crystal	space group	functional	result
trigonal KPuSnF$_{6}$	P3, no. 143	HSE06	calculated band gap E$_{g}$ 3.62 eV
Ag2ZnF5	Cc	r2SCAN	Bader volume averaged over Ag sites 17.3 Å³; Bader volume averaged over Zn sites 8.8 Å³; Bader volume averaged over F sites 13.0 Å³
orthorhombic La$_{3}$Ag$_{3}$Ga$_{2}$	Cmcm, no. 63	r2SCAN	unscreened plasma energy of the conduction electrons 2.46 eV; lowest of the three principal unscreened plasma energies 2.18 eV; lowest plasmon frequency 11.63 eV; plasmonic quality factor −ε$_{1}$/ε$_{2}$ at 633 nm 0.32; solar absorptivity of the opaque material 40 %; light transmittance τ$_{v}$ of a 10 nm layer 31 %
monoclinic AcInO$_{2}$Se	P2$_{1}$/m, no. 11	r2SCAN + spin-orbit coupling	r2SCAN band gap with spin-orbit coupling 1.95 eV
monoclinic Cs3Sr2USe6	C2/m	r2SCAN+rVV10	magnetic moment 0.00 μB per atom
rhombohedral CaLa$_{2}$MnO$_{6}$	R$\bar{3}$, no. 148	r2SCAN+U	unsigned quadrupole coupling constant (QCC) of La 69.2 MHz; highest nuclear quadrupole resonance frequency of lanthanum 14.8 MHz; V$_{zz}$ at the Mn nucleus 0.192 ×10²¹ V/m²; electric field gradient asymmetry η at the manganese nucleus 0.06; unsigned quadrupole coupling constant (QCC) of Mn 1.53 MHz; highest nuclear quadrupole resonance frequency of manganese 0.458 MHz
orthorhombic LaYCuSi$_{3}$	Fmmm, no. 69	r2SCAN	density of states at the Fermi level 0.29 per eV per atom
rhombohedral SrScZn$_{17}$	R3m, no. 160	r2SCAN	Sr-4d N(E$_{F}$) per eV per Sr atom 0.71; Sc-3d N(E$_{F}$) per eV per Sc atom 0.86; Zn-3d N(E$_{F}$) per eV per Zn atom 0.006
skutterudite ThPt$_{4}$Ge$_{12}$	-	r2SCAN	lightness (L*) 77; redness (a*) 1; color parameter b* -5; C* (CIELAB color) 5
NbTeSe4	C2/c	r2SCAN+rVV10	heat of formation -0.47 eV atom⁻¹
monoclinic Zr$_{2}$Se$_{2}$S	C2/c, no. 15	r2SCAN	Bader volume averaged over Zr sites 13.9 Å³; Bader volume averaged over Se sites 29.3 Å³; Bader volume averaged over S sites 25.6 Å³
tetragonal ordered Na$_{0.5}$Li$_{0.5}$GaCl$_{4}$	I$\bar{4}$m2, no. 119	r2SCAN+rVV10	average Na Bader charge 0.90 e; average Li Bader charge 0.94 e; average Ga Bader charge 1.67 e; average Cl Bader charge -0.65 e
rhombohedral Bi$_{6}$MoO$_{12}$	R$\bar{3}$, no. 148	r2SCAN	electron occupation of the 2p subshell per oxygen atom 5.0; occupied O 2p band center relative to the valence band maximum -2.61 eV
monoclinic Y$_{2}$Ru$_{2}$CP$_{2}$	C2/m, no. 12	r2SCAN	volume-normalised absorption cross-section of a small spherical particle in water over 400–700 nm 15 μm²/μm³; volume-normalised absorption cross-section of a small spherical particle in water over 700–1350 nm 5.4 μm²/μm³
tetragonal CaCdF$_{4}$	P4/mmm, no. 123	r2SCAN	electron occupation of the 4d subshell per cadmium atom 10; occupied Cd 4d band center relative to the valence band maximum -4.68 eV; electron occupation of the 2p subshell per fluorine atom 5.8; occupied F 2p band center relative to the valence band maximum -1.58 eV
rhombohedral Mg$_{16}$IrAl$_{12}$	R3m, no. 160	r2SCAN	distance between the nearest magnesium and iridium atoms 2.57 Å; nearest-neighbour spacing d(Al–Al) 2.60 Å; distance between the nearest magnesium and aluminum atoms 2.85 Å; nearest-neighbour spacing d(Mg–Mg) 2.92 Å